Computed values

r2SCAN+U gives F5Fe2Li [Fddd] a mass per unit volume of 3.26 g/cm³.

r2SCAN meta-GGA predicts that Tl4PbSe3 [I4/mcm] has a mass per unit volume of 8.99 g/cm³, a ΔE vs. competing phases of 24 meV per atom and an E_coh per atom of 2.82 eV atom⁻¹. When Tl4PbSe3 (tetragonal, P4/ncc) is measured, the density is 9.067 g/cm³ (calculated from lattice parameters, X-ray).

GGA-PBE gives Be3Cd2P10Si5 [C2] a mass per unit volume of 3.12 g/cm³ and an E_coh per atom of 3.79 eV atom⁻¹.

GGA-PBE predicts that NbSbTi [I4/mmm] has a mass per unit volume of 7.38 g/cm³, a ΔE vs. competing phases of 21 meV per atom, an E_coh per atom of 5.37 eV atom⁻¹ and a DOS at the Fermi level of 0.75 per eV per atom.